Q: What does PBEsol give for Ga$_{5}$Al$_{2}$As$_{4}$Sb$_{3}$ (R3m, rhombohedral)?
A: The C44 is 31.11 GPa, the ν (Hill average) is 0.261, the Vickers hardness predicted by an empirical model is 5.156 GPa, the longitudinal acoustic velocity (polycrystalline average) is 4.593 km s⁻¹, the transverse sound velocity v$_{t}$ of the polycrystalline aggregate is 2.611 km s⁻¹ and the elastic-constant Debye temperature T$_{D}$ is 294.4 K.

Task: estimate the PBEsol result for Sr$_{2}$Si$_{3}$Al (P-6m2, hexagonal).
Answer: C44 43.53 GPa, polarization-averaged intraband plasma energy 4.559 eV, Drude plasma frequency for light polarized in the basal plane 5.224 eV, c-axis unscreened plasma energy 2.788 eV, product of resistivity and electron mean free path, averaged over directions 16.41 10⁻¹⁶ Ω m² and (ρλ)_ab 12.81 10⁻¹⁶ Ω m²

Q: What does SevenNet-l3i5 (machine-learned potential) give for MoPt$_{2}$Au$_{2}$ (P-3m1, trigonal)?
A: The C44 is 7.90 GPa, the ν (Hill average) is 0.452, the longitudinal acoustic velocity (polycrystalline average) is 3.486 km s⁻¹, the transverse sound velocity v$_{t}$ of the polycrystalline aggregate is 1.032 km s⁻¹ and the elastic-constant Debye temperature T$_{D}$ is 136.4 K.

Q: What does r2SCAN give for Mn3Si (Pm-3n) (remark: doubtful: the run may have ended in a false, metastable or unconverged electronic or spin state)?
A: The C44 is 68.85 GPa and the maximum local spin moment is 1.784 μ_B.
When Mn3Si (DO3, Fm-3m) is measured, the ordered moment is 0.19 μB (for Mn, A,C site).

Q: What does PET-OMat-S (machine-learned potential) give for TaPt2 (I4/mmm)?
A: The C44 is 88.86 GPa and the ν (Hill average) is 0.363.

Task: estimate the r2SCAN result for V2FePd5 (I4/mmm) (remark: doubtful).
Answer: C44 92.81 GPa, ν (Hill average) 0.313, longitudinal acoustic velocity (polycrystalline average) 5.192 km s⁻¹, transverse sound velocity v$_{t}$ of the polycrystalline aggregate 2.706 km s⁻¹ and elastic-constant Debye temperature T$_{D}$ 370.2 K

Q: What does SevenNet-l3i5 (machine-learned potential) give for Mg$_{3}$Ir$_{2}$RhIn$_{3}$ (P-62m, hexagonal)?
A: The C44 is 28.55 GPa, the ν (Hill average) is 0.370, the longitudinal acoustic velocity (polycrystalline average) is 4.019 km s⁻¹, the transverse sound velocity v$_{t}$ of the polycrystalline aggregate is 1.824 km s⁻¹ and the elastic-constant Debye temperature T$_{D}$ is 234.2 K.

Task: estimate the MACE-MPA-0 (machine-learned potential) result for BaCa8P6 (R-3).
Answer: C44 30.48 GPa, highest Γ-point phonon frequency of the simulation cell 259.8 1/cm, ν (Hill average) 0.272, longitudinal acoustic velocity (polycrystalline average) 5.345 km s⁻¹, transverse sound velocity v$_{t}$ of the polycrystalline aggregate 2.991 km s⁻¹ and elastic-constant Debye temperature T$_{D}$ 326.6 K